Calculated properties

We ran r2SCAN on H bound to the N vacancy in TiTaN2 (space group I4_1/amd) (H adjacent to 3 Ti and 3 Ta) (remark: not checked against measurements; the real crystal is probably full of vacancies, unlike this ideal one) and found that its Eb of interstitial H to the vacancy (no ZPE, Eb > 0 for attraction) is 2.31 eV and its interstitial H–vacancy binding energy including zero-point energy (positive = attractive) is 2.41 eV.